DFT results

formula  symmetry  system  theory  remark  result
monoclinic Ba5In  C2/m, monoclinic  -  r2SCAN+rVV10  -  largest atomic magnetic moment 0.17 Bohr magnetons; saturation magnetisation μ_0M_s 0.00 T; absolute value of the spin polarization at EF 0.00 %; FM stabilisation energy against the most favourable competing order -21 meV per magnetic atom
tetragonal MnAl2Si(100) surface  P42nm, tetragonal  without spin polarization  r²SCAN  -  surface energy 1.80 J/m^2
orthorhombic SrMnSi2(150) surface  Cmcm, orthorhombic  -  r²SCAN  -  work function φ 3.51 eV
cubic Ba2HfTiO6  Fm-3m, cubic  -  HSE  -  theoretical min. direct gap 3.99 eV
triclinic BiRuO5  P1, triclinic  -  r2SCAN+rVV10  -  E_exfol 16.46 meV/Å²
trigonal Bi2SbTe3  P-3m1, trigonal  -  r2SCAN+D4  -  mass per unit volume 7.40 g/cm³; energy above the lowest-energy combination of other phases 8 meV atom⁻¹; density of states at the Fermi energy 0.02 per eV per atom
monoclinic LaAg40Sb7S32  Cm, monoclinic  -  r2SCANh  -  theoretical Eg 1.49 eV
rhombohedral UCo3  R-3m, rhombohedral  -  r²SCAN  -  largest atomic magnetic moment 2.13 Bohr magnetons; saturation magnetisation μ_0M_s 0.29 T; absolute value of the spin polarization at EF 49 %
zircon-type scandium vanadate  -  N-on-O substitution (N(O))  the study of a defect (r2SCAN, along one configuration coordinate)  -  HR factor of the defect 11.3; acceptor-related photoluminescence bandwidth (room temperature) 0.625 eV
tetragonal ordered Mg0.75Cd0.25S  P-4m2, tetragonal  -  DD-r2SCANH with spin-orbit coupling  -  theoretical Eg 4.63 eV
trigonal Zn35MoO36  P3m1, trigonal  -  r2SCANh  the magnetic order is undecided  total magnetic moment per atom 0.03 μB per atom
Na3Sr3GaAs4  P63mc  -  r2SCAN+rVV10  -  mass per unit volume 3.91 g/cm³; energy above the lowest-energy combination of other phases -20 meV atom⁻¹; atomisation energy per atom 3.24 eV atom⁻¹